Calculated properties

Within r2SCAN, CaSb2ZrO6 in R3 (remark: doubtful) is found to have a lowest zone-center optical phonon frequency (negative if imaginary) of 19.66 cm-1, a mean high-frequency relative permittivity of 3.819, a static refractive index n(0) averaged over directions of 1.954 and a refractive index difference ne − no of -0.091.
the barium tin oxide Ba2Sn3O8 in C2/m (under biaxial strain of +0.75% in the (001) plane) was studied in r2SCAN, where its lowest zone-center optical phonon frequency (negative if imaginary) equals 94.67 cm-1.
HgAlSF in P3m1 was studied in vdW-DF3-opt2, where its lowest zone-center optical phonon frequency (negative if imaginary) equals 26.46 cm-1.
Within PBEsol, the barium magnesium silicide Ba2MgSi in Amm2 is found to have a lowest zone-center optical phonon frequency (negative if imaginary) of 56.54 cm-1.
the strontium copper telluride SrCu2Te2 in I4/mmm (+2.4% axial strain along [100] at fixed cross-section) was studied in HSE06, where its lowest zone-center optical phonon frequency (negative if imaginary) equals 39.20 cm-1.
La6Te4SO in C2/m (at 2 GPa) was studied in PET-MAD-S 1.6 (machine-learned potential), where its lowest zone-center optical phonon frequency (negative if imaginary) equals 50.17 cm-1.
ScSbO4 in Cmmm (+1.6% uniaxial strain parallel to [010]) was studied in PBEsol, where its lowest zone-center optical phonon frequency (negative if imaginary) equals 116.9 cm-1, its average lattice thermal conductivity at 300 K equals 27.25 W/m-K and its Tr(κL)/3 at 300 K with zero isotopic mass variance equals 27.38 W/m-K.
Within MACE-MPA-0 (machine-learned potential), Ag7Cu intermetallic in Fm-3m is found to have a lowest zone-center optical phonon frequency (negative if imaginary) of 49.43 cm-1.